Within HSE06, Li2PtH6 in Fm-3m, cubic is found to have a computed E_gap of 3.9 eV.

Rb3Sc2F9 in R-3c was studied in HSE06, where its computed E_gap equals 9.1 eV.

Within HSE06, Tl2MgV3F12 in C2/m is found to have a computed E_gap of 0.0 eV.

Ba3V2Se8 in R-3m, rhombohedral was studied in HSE06, where its computed E_gap equals 1.5 eV.